With r²SCAN, we obtain for Y2NS in R3m a mean density of states in a window of roughly ±0.2 eV centred on E_F of 0.457 states/eV per atom, a mean Fermi speed of 3.707 10⁵ m/s, an orientationally averaged unscreened plasma frequency of 3.286 eV, an intraband plasma frequency ω_p (E ∥ ab) of 3.823 eV, an ω_p ∥ c of 1.779 eV and a product of resistivity and electron mean free path, averaged over directions of 18.85 10⁻¹⁶ Ω m².